DFT results

## tetragonal TaIrCoAl in P4mm, neutral Va$_{\mathrm{Al}}$, supercell of 32 atoms
r2SCAN+rVV10 results
electronic density of states near the Fermi level (within about 0.4 eV): 0.662 states/eV per atom

## LaRuCo2 in R3m, (11-20) surface, 6.2 Å film
r2SCAN+rVV10 results
remark: doubtful: it includes the strain energy of another functional's geometry
surface energy σ: 1.85 J m-2

## ScAgGa in P31m, neutral Ga vacancy, 27-atom cell
DFT-r2SCAN results
electronic density of states near the Fermi level (within about 0.4 eV): 0.530 states/eV per atom

## Rh3GeBi2 in Cmc21, (100) surface, 17.4 Å film
rev-vdW-DF2 results
electronic density of states near the Fermi level (within about 0.2 eV): 0.632 states/eV per atom

## tetragonal Zr$_3$ZnIn$_2$ in P4/mmm, neutral Va$_{\mathrm{Zn}}$, supercell of 24 atoms
DFT-PBEsol results
electronic density of states near the Fermi level (within about 0.4 eV): 0.765 states/eV per atom

## TaCo2Ni in P4/mmm, neutral Co vacancy, 32-atom cell
DFT-r2SCAN results
average outward displacement of the defect's nearest neighbors: -0.009 Å
greatest distance moved by any host atom: 0.079 Å

## (10$\bar{1}$0)-oriented hexagonal Au$_2$Cu surface in P$\bar{6}$2m, d$_{slab}$ = 19.5 Å
PET-OMat-S (machine-learned potential) results
surface energy σ: 0.94 J m-2

## tetragonal LaSnO in P4/nmm
SevenNet-0 (machine-learned potential) results
volume: 23.5 Å3/atom

## cubic CsRbV$_2$N$_4$ in F$\bar{4}$3m
DFT-r2SCAN results
volume: 17.8 Å3/atom

## MnAl6 in Cmcm, Sb substituting for Al (site 1 of 3), 1 in 24
DFT-r2SCAN results
electronic density of states near the Fermi level (within about 0.4 eV): 0.283 states/eV per atom

## Ag2InGaTe4 in I-42m, (100) surface, 12.5 Å film
HISS results
E$_{vac}$ − E$_{CBM}$: 3.80 eV

## (001)-oriented orthorhombic CoNi surface in Pnma, d$_{slab}$ = 9.9 Å
PBEsol+DMFT results
maximum PM-phase persistent d-shell moment: 1.754 Bohr magnetons
max. instantaneous d moment: 1.926 Bohr magnetons